Calculated properties

OsFeNi2B4 [Pm]; PET-OMat-S (machine-learned potential) (remark: doubtful: the cell and its end members may not have kept one structure); energy of mixing from OsFe3B4 and OsNi3B4 in the Pm structure 6.300 meV/atom